1. Al₄AgZnAu₄Sr₂ (C2/m): r2SCAN+SOC (remark: doubtful: it includes the strain energy of another functional's geometry) energy of mixing from SrAu2AgAl2 and SrAu2ZnAl2 in the P-3m1 structure -3.561 meV/atom